monoclinic Ca3LaIr2 [C2/m, #12]
functional: r2SCAN
calcium 3d density of states at the Fermi energy per eV per calcium atom: 0.32
lanthanum 5d density of states at the Fermi energy per eV per lanthanum atom: 0.52
lanthanum 4f density of states at the Fermi energy per eV per lanthanum atom: 0.059
iridium 5d density of states at the Fermi energy per eV per iridium atom: 0.29